Computed values

CH overlayer on the Al/Cu-terminated θ-CuAl2(101) surface, 1.41 nm² surface supercell by rev-vdW-DF2 (remark: not checked against measurements) -> mean formation energy per adsorbate (0.7 per nm², against CH4(g) and H2(g)) 1.64 eV, mean formation energy per adsorbate (2.1 per nm², against CH4(g) and H2(g)) 1.58 eV
an adlayer of acac on Al/Cu-terminated η2-CuAl(001) (axes b < c < a), 1.23 nm² cell, acac: acetylacetonate by optB88-vdW//rev-vdW-DF2 (remark: not checked against measurements; the surface itself rearranges; at best metastable in rev-vdW-DF2; the program warned about an electronic state; may be far too high, as forms that rebuild the surface were set aside) -> mean formation energy per adsorbate (4.9 per nm², against CH4(g), H2O(g) and H2(g)) 4.04 eV
EtCp adlayer on Al/Ru-terminated RuAl(110), 1.77 nm² surface supercell by r2SCAN+rVV10//rev-vdW-DF2 (remark: not checked against measurements; a forced packing, past saturation; the slab's lower magnetic state isn't used) -> mean formation energy per adsorbate (4.5 per nm², against CH4(g) and H2(g)) 7.24 eV
F adlayer on the Ir(100) surface, 1.19 nm² surface supercell by RPBE//rev-vdW-DF2 -> mean formation energy per adsorbate (15.9 per nm², against F2(g)) -1.87 eV, mean formation energy per adsorbate (18.5 per nm², against F2(g)) -1.57 eV, mean formation energy per adsorbate (21.0 per nm², against F2(g)) -1.24 eV
an adlayer of EtCp on Al-terminated Ni2Al3(10-11), 1.93 nm² cell by optB88-vdW//rev-vdW-DF2 (remark: not checked against measurements) -> mean formation energy per adsorbate (4.1 per nm², against CH4(g) and H2(g)) 6.00 eV
SiCl adsorbed on Si/Ti-terminated Ti5Si3(0001), 1.44 nm² surface supercell by rev-vdW-DF2 (remark: not checked against measurements) -> mean formation energy per adsorbate (8.3 per nm², against SiH4(g), HCl(g) and H2(g)) -1.44 eV, mean formation energy per adsorbate (10.4 per nm², against SiH4(g), HCl(g) and H2(g)) -1.25 eV
adsorbed layer of CN on Al-terminated NiAl(100), 1.0 nm² surface supercell by rev-vdW-DF2 (remark: not checked against measurements) -> mean formation energy per adsorbate (9.0 per nm², against CH4(g), NH3(g) and H2(g)) 2.19 eV
methylcyclopentadienyl (MeCp) adlayer on the (100) face of rhodium, 1.82 nm² surface supercell by r2SCAN+rVV10//rev-vdW-DF2 (remark: not checked against measurements) -> mean formation energy per adsorbate (0.6 per nm², against CH4(g) and H2(g)) 4.02 eV, mean formation energy per adsorbate (1.1 per nm², against CH4(g) and H2(g)) 4.05 eV, mean formation energy per adsorbate (1.7 per nm², against CH4(g) and H2(g)) 4.10 eV, mean formation energy per adsorbate (2.2 per nm², against CH4(g) and H2(g)) 4.13 eV, mean formation energy per adsorbate (2.8 per nm², against CH4(g) and H2(g)) 4.23 eV
CH3O adsorbed on Co/Si-terminated CoSi2(110), 1.21 nm² surface supercell by optB88-vdW//rev-vdW-DF2 (remark: not checked against measurements; the surface itself rearranges) -> mean formation energy per adsorbate (10.7 per nm², against CH4(g), H2O(g) and H2(g)) 0.54 eV
an adlayer of CN on Al-terminated D023-ZrAl3(110), 1.47 nm² cell by RPBE//rev-vdW-DF2 (remark: not checked against measurements; the surface itself rearranges) -> mean formation energy per adsorbate (4.1 per nm², against CH4(g), NH3(g) and H2(g)) 2.63 eV, mean formation energy per adsorbate (6.8 per nm², against CH4(g), NH3(g) and H2(g)) 2.79 eV, mean formation energy per adsorbate (8.2 per nm², against CH4(g), NH3(g) and H2(g)) 2.81 eV